Calculated properties

DFT-LDA predicts that polar orthorhombic (Pca21) ZrO2 with Zn on 3.12% of the cation sites and compensating vacancies on 1.56% of the O sites ((001) film at 0% biaxial strain, one quasi-random Zr31ZnO63 cell, uniform polarization reversal through the tetragonal structure) (remark: the same calculation in r2SCAN+rVV10 missed its lab check; real films switch at far lower fields) has an intrinsic switching field from the maximum slope of the energy path, forward of 7.8 MV/cm and an intrinsic coercive field from the maximum slope of the switching path, backward of 6.5 MV/cm.